We ran DFT-r2SCAN on Ba2La2O5 (Pnma) and found that its G-modulus is 26 GPa and its E-modulus is 69 GPa. When ilmenite-type ZnSnO3 (R-3) is calculated with r²SCAN+rVV10, the G-modulus is 52 GPa and the E-modulus is 143 GPa. When Rb₂AgLuF₆(001) (I4/m) is calculated with HSE06, as a correction to r²SCAN (remark: about 1.6 eV more on a face of like energy), the electron affinity (EA) from the HSE06 hybrid functional is 0.64 eV and the HSE06 ionization potential of the most stable surface is 5.57 eV. We ran DFT-r2SCAN on BaPd₅(213̄1) (P6/mmm) and found that its surface energy per unit area is 1.29 J m-2.